Calculated properties

At the ωB97X-D3(BJ) level, gaseous Sb(NH2)⁺ (doublet, cation of: amidoantimony) shows a zero-point vibrational energy (ZPVE) of 0.676 eV.
According to ωB97X-D3(BJ), gaseous InCl3(NHMe2)⁺ (doublet, in loosely held pieces, cation of: trichloro(dimethylamine)indium) has a zero-point vibrational energy (ZPVE) of 2.590 eV.
At the ωB97X-D3(BJ) level, gaseous CoCl(OH)⁺ (quintet, cation of: chloro(hydroxo)cobalt) shows a zero-point vibrational energy (ZPVE) of 0.360 eV, a lowest harmonic frequency of 55 1/cm and a highest harmonic frequency ω_max of 3824 1/cm.
At the ωB97X-D3(BJ) level, gaseous n-C4F9 (name: nonafluorobutyl radical) shows a zero-point vibrational energy (ZPVE) of 1.359 eV.
According to ωB97X-D3(BJ), gaseous TeH(NHMe)⁻ (doublet, in loosely held pieces, anion of: hydrido(methylamido)tellurium) has a zero-point vibrational energy (ZPVE) of 1.512 eV, a lowest harmonic frequency of 37 1/cm and a highest harmonic frequency ω_max of 3327 1/cm.
According to ωB97X-D3(BJ), gaseous HtBu-amd (name: N,N'-di-tert-butylacetamidine) has a zero-point vibrational energy (ZPVE) of 8.491 eV.
According to ωB97X-D3(BJ), gaseous Sn(iPr)(NMe2)⁻ (doublet, anion of: (dimethylamido)(isopropyl)tin) has a zero-point vibrational energy (ZPVE) of 4.698 eV.
At the ωB97X-D3(BJ) level, gaseous SiOI (name: iodooxosilicon) shows a zero-point vibrational energy (ZPVE) of 0.109 eV.
According to ωB97X-D3(BJ), gaseous HfCp(OMe) (name: (cyclopentadienyl)(methoxo)hafnium) has a zero-point vibrational energy (ZPVE) of 3.415 eV.
At the ωB97X-D3(BJ) level, gaseous MoCl(OH) (name: chloro(hydroxo)molybdenum) shows a zero-point vibrational energy (ZPVE) of 0.376 eV.
At the ωB97X-D3(BJ) level, gaseous Rh(CO)3(NO)⁺ (doublet, cation of: tricarbonyl(nitrosyl)rhodium) shows a zero-point vibrational energy (ZPVE) of 0.858 eV.
At the ωB97X-D3(BJ) level, gaseous Mn(OAc)2⁻ (septet, anion of: bis(acetato)manganese) (remark: a ground state's spin is unsure) shows a zero-point vibrational energy (ZPVE) of 2.761 eV.
According to ωB97X-D3(BJ), gaseous SbMe2(NHMe)⁻ (doublet, anion of: dimethyl(methylamido)antimony) (remark: the ion is at best metastable) has a zero-point vibrational energy (ZPVE) of 3.358 eV.
According to ωB97X-D3(BJ), gaseous MoOCl3⁺ (singlet, cation of: trichlorooxomolybdenum) has a zero-point vibrational energy (ZPVE) of 0.227 eV, a lowest harmonic frequency of 132 1/cm and a highest harmonic frequency ω_max of 1163 1/cm.
According to ωB97X-D3(BJ), gaseous N2F4 (name: tetrafluorohydrazine) has a zero-point vibrational energy (ZPVE) of 0.505 eV, a lowest harmonic frequency of 124 1/cm and a highest harmonic frequency ω_max of 1110 1/cm.
According to ωB97X-D3(BJ), gaseous Zn(OH) (name: hydroxozinc) has a zero-point vibrational energy (ZPVE) of 0.321 eV.
At the ωB97X-D3(BJ) level, gaseous CHF2CN (name: difluoroacetonitrile) shows a zero-point vibrational energy (ZPVE) of 0.854 eV, a lowest harmonic frequency of 198 1/cm and a highest harmonic frequency ω_max of 3124 1/cm.
At the ωB97X-D3(BJ) level, gaseous Rh(O)H2⁻ (singlet, anion of: dihydridooxorhodium) shows a zero-point vibrational energy (ZPVE) of 0.417 eV.
At the ωB97X-D3(BJ) level, gaseous YS (name: yttrium monosulfide) shows a zero-point vibrational energy (ZPVE) of 0.033 eV and a harmonic frequency ω_e of 531 1/cm.
According to ωB97X-D3(BJ), gaseous SiHMeCl2⁻ (doublet, anion of: dichloro(methyl)silane) (remark: the ion is at best metastable) has a zero-point vibrational energy (ZPVE) of 1.285 eV, a lowest harmonic frequency of 97 1/cm and a highest harmonic frequency ω_max of 3148 1/cm.
At the ωB97X-D3(BJ) level, gaseous Htfac⁺ (doublet, rearranged, cation of: trifluoroacetylacetone (enol)) shows a zero-point vibrational energy (ZPVE) of 2.700 eV.
At the ωB97X-D3(BJ) level, gaseous BBr3(SMe2) (name: tribromo(dimethyl sulfide)boron) shows a zero-point vibrational energy (ZPVE) of 2.318 eV.
According to ωB97X-D3(BJ), gaseous BCl2(OSiMe3)⁺ (doublet, cation of: dichloro(trimethylsiloxy)borane) has a zero-point vibrational energy (ZPVE) of 3.280 eV.
According to ωB97X-D3(BJ), gaseous MoCl(CO)⁻ (quintet, anion of: carbonylchloromolybdenum) has a zero-point vibrational energy (ZPVE) of 0.218 eV, a lowest harmonic frequency of 50 1/cm and a highest harmonic frequency ω_max of 1851 1/cm.
According to ωB97X-D3(BJ), gaseous InCl3(OMe2)⁻ (doublet, anion of: trichloro(dimethyl ether)indium) has a zero-point vibrational energy (ZPVE) of 2.305 eV.
According to ωB97X-D3(BJ), gaseous CoCl2(NMe3)⁻ (triplet, anion of: dichloro(trimethylamine)cobalt) has a zero-point vibrational energy (ZPVE) of 3.388 eV.
According to ωB97X-D3(BJ), gaseous AlCl (name: aluminium monochloride) has a zero-point vibrational energy (ZPVE) of 0.030 eV and a harmonic frequency ω_e of 486 1/cm.
At the ωB97X-D3(BJ) level, gaseous MgCl(OH)⁻ (doublet, anion of: chloro(hydroxo)magnesium) shows a zero-point vibrational energy (ZPVE) of 0.358 eV.
According to ωB97X-D3(BJ), gaseous Ir(hfac)(C2H4)⁻ (doublet, anion of: (ethylene)(hexafluoroacetylacetonato)iridium) has a zero-point vibrational energy (ZPVE) of 3.260 eV.
According to ωB97X-D3(BJ), gaseous CF2ClCF2Cl⁻ (doublet, much stretched, anion of: 1,2-dichlorotetrafluoroethane) has a zero-point vibrational energy (ZPVE) of 0.619 eV, a lowest harmonic frequency of 56 1/cm and a highest harmonic frequency ω_max of 1343 1/cm.
At the ωB97X-D3(BJ) level, gaseous GeF3I⁻ (doublet, anion of: trifluoroiodogermane) shows a zero-point vibrational energy (ZPVE) of 0.174 eV, a lowest harmonic frequency of 58 1/cm and a highest harmonic frequency ω_max of 632 1/cm.
At the ωB97X-D3(BJ) level, gaseous NbO(NH2)⁻ (quartet, anion of: amidooxoniobium) (remark: a ground state's spin is unsure) shows a zero-point vibrational energy (ZPVE) of 0.705 eV, a lowest harmonic frequency of 166 1/cm and a highest harmonic frequency ω_max of 3637 1/cm.